{"formula": "tungsten", "sg": "Im-3m, #229", "case": "phosphorus replacing tungsten at the pure edge (1/2)⟨111⟩ dislocation, b = 1/2⟨111⟩, line direction ⟨112⟩, slip plane (110), defect spacing of 7.7 Å along the line", "xc": "DFT (PBEsol)", "distance between P and its closest neighboring atom in the bulk [Å]": 2.71, "Löwdin charge of P in the bulk [e]": -0.12}
{"formula": "silicon carbide", "sg": "P63mc, #186", "case": "Si-site P impurity at the basal 90° Shockley partial dislocation with C core, 4H polytype, Burgers vector 1/3⟨1-100⟩, line along ⟨11-20⟩, glide plane (0001), core structure: glide set, with the double-period reconstruction, one defect per 12.3 Å of line", "xc": "r2SCAN meta-GGA", "d_NN(P), bulk, q = +1 [Å]": 1.82, "q_Löwdin(P), bulk, defect charge +1 [e]": 1.30}
{"formula": "tantalum metal", "sg": "Im-3m, #229", "case": "substitutional P (Ta site) at the 1/2⟨111⟩ dislocation of screw character, 1/2⟨111⟩ dislocation, line along ⟨111⟩, one defect every 8.5 Å along the dislocation", "xc": "DFT (PBEsol)", "shortest interatomic distance to P at the core [Å]": 2.61, "Löwdin atomic charge of P at the dislocation core [e]": -0.13, "distance of the lowest-energy site from the dislocation core centre [Å]": 1.9, "ΔV/V (Voronoi) of its most favorable site in the clean core [%]": 2.5}
{"formula": "GaAs", "sg": "F-43m", "case": "P on Ga's site at the As core of the 90° Shockley partial, Burgers vector 1/6⟨112⟩, line along ⟨110⟩, glide plane (111), core structure: glide set, with the double-period reconstruction, one defect per 16.0 Å of line", "xc": "r2SCAN meta-GGA", "P nearest-neighbour distance at the dislocation core (q = -1) [Å]": 2.32, "Löwdin charge on P at the dislocation core in charge state -1 [e]": 0.20, "Hirshfeld moment on the P atom at the dislocation core (q = -1) [Bohr magnetons]": 0.01, "lowest-energy site to core center distance (q = -1) [Å]": 4.3, "excess Voronoi cell volume in the defect-free core at its preferred segregation site (charge state -1) [%]": -2.2}